Simulation summary

C<sub>2</sub>N<sub>5</sub>Ti<sub>7</sub> [C2/m], C2/m order with 43% unlike pairs | optB88-vdW (remark: doubtful: it includes the strain energy of another functional's geometry) | energy relative to the C2/m order with 52% unlike pairs 3.127 meV/atom